Computed values

magnesium and tantalum co-doped AlN, hexagonal BN-like polymorph with planarity enforced, 25% and 12.5% of cation sites respectively, epitaxially strained to the (0001) plane of the wurtzite phase at -3% biaxial strain, single Al30Mg12Ta6N48 SQS by r2SCAN+rVV10 => mean Bader charge of Al 2.52 e, mean Bader charge of Ta 2.51 e, mean Bader charge of Mg 1.69 e, mean Bader charge of N -2.31 e
Mg/Ge co-doped zinc-blende AlN (12.5% Mg and 12.5% Ge, as fractions of cation sites), cell and ions relaxed to zero stress, single Al36Mg6Ge6N48 SQS cell by r2SCAN+rVV10 => mean Bader charge of Al 2.49 e, mean Bader charge of Ge 2.04 e, mean Bader charge of Mg 1.69 e, mean Bader charge of N -2.33 e